Computed values

DFT (PBE) gives NaPb2ReO6 [No. 225] a calculated smallest valence-to-conduction band gap at the same k-point of 1.485 eV. rev-vdW-DF2 gives TiSi5C6 [No. 156] a calculated smallest valence-to-conduction band gap at the same k-point of 1.370 eV. r2SCAN+rVV10 gives PbGePBr [Pmn21] (+1% biaxial strain in the (010) plane) a calculated smallest valence-to-conduction band gap at the same k-point of 1.263 eV. HSE06@PBE gives willemite-II Si3N4 (+1.5% [001] uniaxial strain) a calculated smallest valence-to-conduction band gap at the same k-point of 5.641 eV. As measured, unstrained Si3N4 (c (cubic), Fd-3m) has a band gap of 4.8 eV.